crystal, symmetry, system, functional, remark, result
NbW4CN4, P3m1, -, rev-vdW-DF2, -, DOS within ~0.4 eV of E_F 0.389 states/eV per atom
Zr6NO, "R-3, no. 148", "As(N), 1-in-4 replacement", HSEsol, -, DOS within ~0.4 eV of E_F 0.404 states/eV per atom
La5As4Sb, "Immm, no. 71", "neutral V(As) (site 2 of 2), supercell of 50 atoms", DFT (PBEsol), -, DOS within ~0.4 eV of E_F 0.235 states/eV per atom
InAu, "P63/mmc, no. 194", -, HSE03, -, DOS within ~0.4 eV of E_F 0.371 states/eV per atom
AgCu7Sr2As4, "Cc, no. 9", dopants far apart, hybrid DFT (HSE06), -, DOS within ~0.4 eV of E_F 0.148 states/eV per atom
TlLi2, "Cmcm, no. 63", "Pb(Tl), 1-in-12 replacement", AM05, -, DOS within ~0.4 eV of E_F 0.286 states/eV per atom
B2 InPd, -, "Sb(In), 1-in-16 replacement", r2SCAN+rVV10, -, DOS within ~0.4 eV of E_F 0.307 states/eV per atom
Zr2Si, I4/mcm, "Mo substituting for Si, 1 in 8", DFT (r2SCAN), -, DOS within ~0.4 eV of E_F 0.703 states/eV per atom
Ti3Cu2Ga, P4/mmm, -, DFT (PBEsol), -, DOS within ~0.4 eV of E_F 1.015 states/eV per atom
SnGe11, "Cm, no. 8", "Sb(Sn), 1-in-4 replacement", optB88-vdW, -, DOS within ~0.4 eV of E_F 0.137 states/eV per atom
NpAl2, Fd-3m, "Zr substituting for Np, 1 in 8", DFT (PBEsol), -, DOS within ~0.4 eV of E_F 1.772 states/eV per atom; spin polarization near E_F 66.13 %; net magnetic moment of the simulation cell (spin only) 29.44 Bohr magnetons; largest local magnetic moment (spin contribution) 3.825 Bohr magnetons
Pt5Se7STe2, "P-1, no. 2", dopants close together, DFT (LDA), -, DOS within ~0.4 eV of E_F 0.296 states/eV per atom
Ga2ZnMn, "P4/mmm, no. 123", -, WC, -, DOS within ~0.4 eV of E_F 0.315 states/eV per atom; largest local magnetic moment (spin contribution) 3.148 Bohr magnetons
Ti4C3Ge MAX phase, -, "In(Ge), 25% In substitution", DFT (r2SCAN), -, DOS within ~0.4 eV of E_F 0.274 states/eV per atom
Y3InN2, P63/mmc, "neutral Y-on-In antisite, 36-atom cell", DFT (r2SCAN), -, DOS within ~0.4 eV of E_F 0.459 states/eV per atom
Ir4SeO7, P1, far pair, WC, -, DOS within ~0.4 eV of E_F 0.512 states/eV per atom
VSiC2, "P3m1, no. 156", "Ga(Si) (site 2 of 3), 1-in-12 replacement", DFT (PBEsol), -, DOS within ~0.4 eV of E_F 0.385 states/eV per atom
TiHfC2, "P4/nmm, no. 129", "neutral C(i), supercell of 32 atoms", DFT (PBEsol), -, DOS within ~0.4 eV of E_F 0.195 states/eV per atom
W3VS7Te, P3m1, "Ga substituting for W (site 1 of 3), 1 in 12", optPBE-vdW, -, DOS within ~0.4 eV of E_F 0.299 states/eV per atom; spin polarization near E_F -12.99 %; net magnetic moment of the simulation cell (spin only) 3.282 Bohr magnetons; largest local magnetic moment (spin contribution) 0.736 Bohr magnetons
PdPtRhCr, "Pm, no. 6", "neutral Rh(Cr), supercell of 32 atoms", DFT (PBEsol), -, DOS within ~0.4 eV of E_F 0.971 states/eV per atom; spin polarization near E_F 6.56 %; net magnetic moment of the simulation cell (spin only) 0.442 Bohr magnetons; largest local magnetic moment (spin contribution) 1.664 Bohr magnetons
In3Mg5Sr2, "P-4m2, no. 115", "neutral In(Sr), supercell of 30 atoms", DFT (LDA), -, DOS within ~0.4 eV of E_F 0.464 states/eV per atom
AgZr2Se4, "I41/amd, no. 141", -, GFN1-xTB (tight binding), -, DOS within ~0.4 eV of E_F 1.938 states/eV per atom
PdAgCu4Sn2, Pm, "neutral Sn vacancy (site 2 of 2), 32-atom cell", SG4, -, DOS within ~0.4 eV of E_F 0.332 states/eV per atom
Al5InSr4Ba, "P-6m2, no. 187", -, r2SCAN+D3(BJ)-ATM+SOC, -, DOS within ~0.4 eV of E_F 0.549 states/eV per atom
A15 PtTi3, -, "Ag(Pt), 1-in-8 replacement", DFT (PBEsol), -, DOS within ~0.4 eV of E_F 1.206 states/eV per atom
SnGe3, "R3m, no. 160", "neutral Sn(i), supercell of 32 atoms", hybrid DFT (HSE06), -, DOS within ~0.4 eV of E_F 0.118 states/eV per atom
CoIrTa, "P63/mmc, no. 194", "Nb(Ta), 25% Nb substitution", DFT (LDA), -, DOS within ~0.4 eV of E_F 0.674 states/eV per atom
CuFr2F6, "Fm-3m, no. 225", "Cl(F), 1-in-24 replacement", r2SCAN+rVV10, "doubtful: the cells may differ in a second way, such as a distortion that only some of them made, so their differences needn't come from the stated change", DOS within ~0.4 eV of E_F 0.235 states/eV per atom
Co5Fe3, "P3m1, no. 156", "Au(Co) (site 1 of 5), 20% Au substitution", hybrid DFT (HSE06), -, DOS within ~0.4 eV of E_F 0.303 states/eV per atom; spin polarization near E_F -30.13 %; largest local magnetic moment (spin contribution) 3.344 Bohr magnetons
CuRh2Ge, "Fm-3m, no. 225", -, DFT (r2SCAN), -, DOS within ~0.4 eV of E_F 0.404 states/eV per atom
InNi3Mg2, "P63/mmc, no. 194", -, r2SCAN+rVV10, -, DOS within ~0.4 eV of E_F 0.653 states/eV per atom
Mg2VNi9, P4/mmm, "Ta substituting for V, 1 in 4", DFT (r2SCAN), "doubtful: the average over energy may be far from the value at the Fermi level itself, and can even change the other way", DOS within ~0.4 eV of E_F 0.657 states/eV per atom; spin polarization near E_F -49.81 %